{"formula": "ordered LaAs0.5Sb0.5", "sg": "R-3m", "xc": "r2SCAN", "lattice parameter a [Å]": 4.499, "cell length c [Å]": 22.19}
{"formula": "Sc2BiSe", "sg": "C2/m", "xc": "PET-MAD-S 1.6 (machine-learned potential)", "volume [A^3/atom]": 23.5}
{"formula": "NiAu4Ag", "sg": "P4/mmm", "case": "neutral interstitial helium atom (He(i)), 24-atom cell, from the pure elements", "xc": "PBEsol", "ΔE_f [eV]": 3.74}
{"formula": "BaPt2Zn2", "sg": "I4/mmm", "xc": "MACE-MPA-0 (machine-learned potential)", "Hill shear modulus [GPa]": 24.19, "Young's modulus (Voigt–Reuss–Hill average) [GPa]": 66.03, "elastic stiffness c11 [GPa]": 118.9, "elastic stiffness c12 [GPa]": 47.68, "elastic stiffness c13 [GPa]": 73.44, "elastic stiffness c33 [GPa]": 110.5}